DFT results

formula	symmetry	functional	remark	electron effective mass [electron masses]
RbScZnBr6	P312	r²SCAN	doubtful	1.41
triclinic BeZnSn2Sb3P	P1, No. 1	HSE06	-	0.18
Li4Ta3NbO12	Im-3m	PBEsol	doubtful	0.40
tetragonal BiTaSe4	I4_1/a, No. 88	r²SCAN	-	0.49
tetragonal ordered Mg0.4Cd0.2Zn0.4Se	I-4m2, No. 119	OFR2	-	0.15
monoclinic Mg2ZnCd3Se3Te3	Cm, No. 8	WC	-	0.09
tetragonal CaAg2SiS4	I-42m, No. 121	PBEsol	-	0.25
monoclinic BiInSb2Se6	Cm, No. 8	r²SCAN+D3(BJ)	-	0.24
Cs3TeO4H	P-43m	mBJ	-	1.54
cubic Rb2HfBr6	Fm-3m, No. 225	PBEsol	doubtful	1.21
monoclinic ordered Ba0.2Ca0.8O	C2/m, No. 12	r²SCAN+D3(BJ)	doubtful	0.57
orthorhombic Sc2WN4	Fddd, No. 70	TASK	-	0.45
Cs3TlF4	R3m	TM	-	0.67
triclinic ZnGa2SeSTe2	P1, No. 1	LDA	-	0.13
orthorhombic ordered Mg0.2Hg0.4Zn0.4Se	Imm2, No. 44	MVS	-	0.16
orthorhombic Sr2Au2AsPO8	Amm2, No. 38	M11-L	-	0.47